Computed values

Within r²SCAN, FePd2Au in P4/mmm is found to have a magnetization M of 0.97 Bohr magnetons per atom. Within r2SCAN+rVV10, monoclinic CrNaCl2 in #13 is found to have a V/N of 24.9 A^3/atom.